compound & system & method & remark & isotropic component of the chromium-53 hyperfine tensor [MHz] & anisotropic hyperfine constant b of ⁵³Cr (A∥ = a + 2b) [MHz] \\
\hline
tetragonal O$_3$SrTi & chromium dopant on a titanium site, charge 0, spin 1, about C1 symmetry, nucleus: Cr with 6 O at 1.80 to 2.01 Å, part of the defect and with the most spin & HSE06 & transition-metal guests' couplings missed their lab check; some of the distortion may be the host's own; the orbital term is left out, and may be large & 29.4 & -13.2 \\